First-principles data

Formula & System & Theory & Remark & Quadrupole coupling C_Q of ¹⁷O [MHz] \\
\hline
amorphous oxide with a metal composition of In:Ga:Zn = 10:1:1 & O atom (bonded to 3 In and 1 Ga; 3.63 Å from the defect) at interstitial H (charge -1; as a hydroxyl; nearest metals Zn at 2.3 Å, Ga at 2.4 Å, In at 2.6 Å, In at 2.6 Å and In at 2.9 Å) & HSE06 on r2SCAN geometries & such values missed their lab check; a learned potential made the glass; it may ionize in a larger cell; metals trap two of the electrons, and in HSE06 such forms are almost never as stable as charge +1; includes a lasting rearrangement of the glass; the sign means little, as η is near 1 & -1.85 \\
indium gallium oxide (amorphous, 1 In per 5 Ga) & O atom (bonded to 1 In and 2 Ga at 1.86 to 2.25 Å), no defects, quench #1 & HSE06 on r2SCAN geometries & such values missed their lab check; a learned potential made the glass & 4.13 \\